With HSE06 on r2SCAN geometries, we obtain for an In atom (bonded to 4 O; to 5 O without the defect; 2.56 Å from the defect) at an O vacancy (charge 0; the missing O was bonded to 1 In, 1 Ga and 2 Zn; nearest metals Ga at 1.7 Å, Zn at 1.7 Å, In at 2.6 Å, Zn at 2.8 Å and Ga at 3.7 Å) in amorphous InGaZnO4 (cooled at 3 K/ps) (remark: such values missed their lab check, which had only other elements; a learned potential made the glass) a ¹¹⁵In quadrupolar coupling constant C_Q of -285 MHz.